MgMnVP₂O₈F₂ [P-1], neutral vacant P site, 30-atom supercell, referenced to the pure elements by SOGGA (remark: doubtful: it includes the strain energy of another functional's geometry) => E_f 6.8 eV